1. triclinic cobalt manganese fluoride (Co3MnF12) (P-1, triclinic): r2SCAN+U ρ 3.96 g cm⁻³, energy relative to the most stable decomposition products 16 meV/atom
2. Mn2Ga2O7 (Fd-3m): r²SCAN ρ 5.79 g cm⁻³, energy relative to the most stable decomposition products 205 meV/atom, cohesive energy per atom 4.75 eV per atom
3. URuPN (P4/nmm): r²SCAN ρ 10.33 g cm⁻³, energy relative to the most stable decomposition products -99 meV/atom, cohesive energy per atom 6.30 eV per atom, D(E_F) 0.51 per eV per atom
4. tetragonal Ba3InS4Cl (I4/mcm, tetragonal): r²SCAN ρ 4.48 g cm⁻³, energy relative to the most stable decomposition products -10 meV/atom, cohesive energy per atom 4.51 eV per atom